DFT results

compound & symmetry & case & method & remark & result \\
\hline
Cu2Sn3 & R-3c & (0001) surface, 5.2 Å film & PET-OMat-S (machine-learned potential) & - & surface energy 0.7 J/m^2 \\
Ta15Ru & Pm-3m & neutral tantalum vacancy defect (site 2 of 4), supercell of 32 atoms, under ruthenium-rich conditions & r²SCAN & - & ΔE_f 2.3 eV \\
FeNi4 & C2/m & (100) slab, 7.1-Å-thick slab & PBEsol & - & computed band gap E_g 0.0 eV \\
Y3Zn2Al3 & Cmcm & (010) slab, 10.5-Å-thick slab & r2SCAN+D3(BJ)-ATM & - & surface energy 1.2 J/m^2 \\
SiGe & P6_3mc & neutral germanium vacancy defect (site 1 of 3), 36 atoms/cell & PBEsol & doubtful: the moment doesn't fit the electron count, so bands are partly filled on this k-mesh & net spin magnetization integrated over the cell 0.667 μB; largest single-site spin moment (m_max) 0.100 μB \\
Na6H2ClF3 & Cm & - & HSE06 & - & mean interatomic distance between fluorine and its 6 nearest neighbouring atoms 2.406 Å; mean interatomic distance between chlorine and its 6 nearest neighbouring atoms 2.627 Å \\
La3AuZn2 & P4/mmm & - & PBEsol & - & heat of formation -0.4 eV/atom \\
Ti6NiAs2 & - & (10-10) slab, thickness t ≈ 12 Å (ordered-cell indices), Hf substitution at the outermost Ti sites & r²SCAN & doubtful & E_vac − E_F 3.6 eV \\
MgS (magnesium sulfide) & F-43m & - & WC & - & Hill shear modulus 17.89 GPa; VRH Young's modulus 48.66 GPa; single-crystal elastic constant C11 70.48 GPa; single-crystal elastic constant C12 51.75 GPa; single-crystal elastic constant C44 27.55 GPa; Poisson's ratio ν_H in the Hill approximation 0.360 \\
SrMg4Ag2 & P4_2/mnm & (001) slab, 9.1-Å-thick slab & PBEsol & - & surface energy 0.8 J/m^2 \\
BaMnWO6 & P312 & (11-20) surface, 10.2 Å film & PBEsol+DMFT & - & long-time d-shell moment in the paramagnet (maximum over sites) 2.944 μB; largest instantaneous d-shell magnetic moment 3.136 μB \\
MgInAl & I4mm & neutral aluminum vacancy defect, 27 atoms/cell & N12-SX & - & density of electronic states g(E) within roughly 0.4 eV on either side of the Fermi level 0.339 states/eV per atom \\